compound & symmetry & case & method & result & measured \\
\hline
(0001)-oriented Ir8O surface & #166 & slab: large & r²SCAN & H adsorption energy (r2SCAN) -0.66 eV; r2SCAN Ead(CH3) 0.21 eV; atomic hydrogen adsorption energy minus CH3 adsorption energy from the r²SCAN meta-GGA -0.87 eV & - \\
MgAlTe2I & I-42d & - & r²SCAN+rVV10 & net magnetization 0.00 μB per atom & - \\
Ga2Ge2O7 & #15 & H_i defect & the study of a defect in DD-RSH-CAM (with r²SCAN's lattice and size correction) & DD-RSH-CAM donor ionization energy 0.87 eV; DD-RSH-CAM acceptor ionisation energy of the defect, measured from the valence band edge 6.17 eV; depth of the deepest CTL from the closest band edge (DD-RSH-CAM functional) 0.87 eV; formation energy of interstitial H⁺ with the Fermi level at the valence band maximum (DD-RSH-CAM, H2 gas reference) -4.33 eV & - \\
AlBr4Cu & #112 & Se_Br defect & r²SCAN+rVV10 & width of the acceptor-related luminescence band at room temperature 0.30 eV & - \\
Mo2N15Ti12V2 & #71 & - & r²SCAN & incompressibility 290 GPa & - \\
(01-1)-oriented Ir15La16O48Tl surface & #2 & - & r²SCAN & γ_surf 1.45 J/m2 & - \\
Al7BeCsMgO18V2 & #160 & - & r²SCAN & mean atomic volume 11.6 Å³ per atom & - \\
B3InIr6Sn2 & #189 & - & r²SCAN & ΔHf -0.28 eV atom⁻¹ & - \\
LiNiO2 & C2/m & - & r²SCAN+U & calculated density 4.84 g/cc; signed distance to the hull of all other phases (positive above) 6 meV per atom & LiNiO2 (rhombohedral CsCl2I type, R-3m): density = 4.81 g/cm³ \\
RhBi2 & P-1 & - & r²SCAN+rVV10 & G 20 GPa; Young's modulus E 52 GPa & - \\
Al2Li2O9Ta2 & #165 & - & r²SCAN & calculated density 6.28 g/cc; signed distance to the hull of all other phases (positive above) 117 meV per atom; cohesive energy 6.41 eV atom⁻¹ & - \\
La2Pd6Si & #225 & - & r²SCAN & net magnetization 0.00 μB per atom & - \\
AgCu3I4 & #215 & - & HSE & computed energy band gap 2.54 eV & - \\
(312)-oriented Ho2Pt surface & #140 & - & r²SCAN & γ_surf 0.98 J/m2 & - \\
CZr3 & #164 & - & r²SCAN+rVV10 & calculated density 6.28 g/cc; cohesive energy 6.90 eV atom⁻¹; DOS at the Fermi level 0.728 per eV per atom & - \\
Te2W & #12 & - & r²SCAN+rVV10 & incompressibility 42 GPa & - \\